DFT results

When an O atom (bonded to 2 In and 1 Ga at 1.88 to 2.17 Å) in a-In-Ga-O (cation ratio In:Ga = 1:1) (defect-free, quenched sample 8) is calculated with HSE06 on r²SCAN geometries (remark: such values missed their lab check; a learned potential made the glass), the C_Q (e²qQ/h) of ¹⁷O is 5.90 MHz.
When P_{i} migration in zirconium(III) nitride in #225 (at rest P takes a site of N and pushes that atom out) is calculated with r²SCAN + harmonic transition-state theory (remark: not checked against measurements; the small cell strains the saddle, raising its energy; most of the impurity would be trapped at vacancies, so a measured diffusivity would be lower), the log10 of the diffusion coefficient in m²/s at 100 °C is -46.0, the log10 of the diffusion coefficient in m²/s at 400 °C is -28.3, the log10 of the diffusion coefficient in m²/s at 800 °C is -20.2, the diffusion activation energy Q (from the slope of the Arrhenius plot at 400 °C) is 2.93 eV and the log₁₀ of the diffusivity prefactor in m²/s at 400 °C is -6.4.